Calculated properties

lead thorium oxide Pb3Th5O4 [#123]
functional: r²SCAN
E_form: -2.30 eV/atom